First-principles data

HSE06 on r2SCAN geometries gives an O atom (bonded to 2 In, 1 Ga and 1 Zn; to 1 In, 1 Ga and 1 Zn without the defect; 3.37 Å from the defect) at an O vacancy with one H 2.2 Å away (charge -1; as H on metal; the missing O was bonded to 2 In and 1 Ga; the metals nearest to the vacant site are In at 1.4 Å, In at 1.9 Å, Ga at 2.9 Å, Zn at 3.0 Å and Ga at 3.1 Å) in low-density non-crystalline InGaZnO4 (mass density 5.53 g/cm³) (remark: such values missed their lab check; a learned potential made the glass; it may ionize in a larger cell; metals trap two of the electrons, and in HSE06 such forms are almost never as stable as charge +1) a ¹⁷O quadrupole coupling C_Q (eQV_zz/h) of 4.63 MHz.
LAK on r2SCAN geometries gives an O atom (bonded to 2 In and 1 Ga; 2.88 Å from the defect) at an O vacancy holding one H (charge -1; as H on metal; the missing O was bonded to 1 In, 1 Ga and 1 Zn; nearest metals Zn at 1.9 Å, Ga at 1.9 Å, In at 2.2 Å, Ga at 3.2 Å and In at 3.7 Å) in non-crystalline In–Ga–Zn oxide with [In]:[Ga]:[Zn] = 3:2:1 (remark: such values missed their lab check; a learned potential made the glass; metals trap two of the electrons, and in HSE06 such forms are almost never as stable as charge +1) a ¹⁷O quadrupole coupling C_Q (eQV_zz/h) of 5.26 MHz.
HSE06 on r2SCAN geometries gives an O atom (bonded to 3 In and 1 Ga; 3.76 Å from the defect) at an O vacancy (charge +2; the missing O was bonded to 1 In and 2 Ga; nearest metals In at 2.1 Å, Ga at 2.2 Å, Ga at 2.4 Å, Ga at 3.0 Å and Ga at 3.7 Å) in amorphous In-Ga oxide (In:Ga = 1:2) (remark: such values missed their lab check; a learned potential made the glass; includes a lasting rearrangement of the glass) a ¹⁷O quadrupole coupling C_Q (eQV_zz/h) of 2.25 MHz.
HSE06 on r2SCAN geometries predicts that an O atom (bonded to 3 In and 1 Zn; 2.95 Å from the defect) at interstitial H (charge +1; as a hydroxyl; nearest metals In at 2.6 Å, Zn at 2.6 Å, In at 2.7 Å, In at 2.7 Å and In at 3.0 Å) in amorphous In-Zn oxide (In:Zn = 2:1) (remark: such values missed their lab check; a learned potential made the glass; includes a lasting rearrangement of the glass) has a ¹⁷O quadrupole coupling C_Q (eQV_zz/h) of 2.01 MHz.
HSE06 on r2SCAN geometries predicts that an O atom (bonded to 3 Ga; 2.39 Å from the defect) at interstitial H (charge -1; as H on metal; nearest metals Ga at 1.6 Å, Ga at 1.9 Å, Ga at 2.6 Å, Ga at 2.9 Å and Ga at 3.0 Å) in a-In-Ga-O (cation ratio In:Ga = 1:5) (remark: such values missed their lab check; a learned potential made the glass; usually not the lowest form at this charge) has a ¹⁷O quadrupole coupling C_Q (eQV_zz/h) of 4.93 MHz.
LAK on r2SCAN geometries predicts that an O atom (bonded to 3 Ga; 3.81 Å from the defect) at interstitial H (charge -1; as a hydroxyl; nearest metals Ga at 2.4 Å, Zn at 2.5 Å, Zn at 3.1 Å, Ga at 3.1 Å and Zn at 3.2 Å) in amorphous Ga-Zn oxide (Ga:Zn = 2:1) (remark: such values missed their lab check; a learned potential made the glass; it may ionize in a larger cell; metals trap two of the electrons) has a ¹⁷O quadrupole coupling C_Q (eQV_zz/h) of 4.40 MHz.
DFT-r2SCAN gives an O atom (bonded to 1 Ga and 3 Zn; 3.09 Å from the defect) at an O vacancy holding one H (charge +1; as H on metal; the missing O was bonded to 1 Ga and 2 Zn; nearest metals Zn at 1.6 Å, Zn at 1.9 Å, Ga at 2.8 Å, Ga at 3.2 Å and Ga at 3.4 Å) in a-Ga-Zn-O (cation ratio Ga:Zn = 1:1) (remark: such values missed their lab check; a learned potential made the glass; includes a lasting rearrangement of the glass) a ¹⁷O quadrupole coupling C_Q (eQV_zz/h) of -2.45 MHz and an EFG asymmetry parameter η of 0.51.
LAK on r2SCAN geometries predicts that an O atom (bonded to 2 Ga; to 3 Ga without the defect; 3.83 Å from the defect) at an O vacancy (charge +2; the missing O was bonded to 3 Ga; nearest metals Ga at 1.8 Å, Ga at 2.4 Å, Ga at 2.6 Å, Ga at 2.9 Å and Ga at 3.3 Å) in amorphous Ga-Zn oxide (Ga:Zn = 5:1) (remark: such values missed their lab check; a learned potential made the glass; includes a lasting rearrangement of the glass) has a ¹⁷O quadrupole coupling C_Q (eQV_zz/h) of 5.37 MHz.
LAK on r2SCAN geometries gives an O atom (bonded to 1 In, 1 Ga and 1 Zn; 2.63 Å from the defect) at interstitial H (charge -1; as H on metal; nearest metals In at 1.9 Å, Ga at 1.9 Å, Zn at 2.6 Å, Ga at 2.8 Å and Zn at 3.1 Å) in non-crystalline In–Ga–Zn oxide with [In]:[Ga]:[Zn] = 1:4:1 (remark: such values missed their lab check; a learned potential made the glass; usually not the lowest form at this charge; includes a lasting rearrangement of the glass) a ¹⁷O quadrupole coupling C_Q (eQV_zz/h) of 3.24 MHz.